First-principles data

Calculations on YMgPdCu in F-43m with r2SCAN yield a density of states at the Fermi level of 0.62 per eV per atom.
Calculations on AlMoSi in P3212 with r2SCAN yield a density of states at the Fermi level of 0.54 per eV per atom.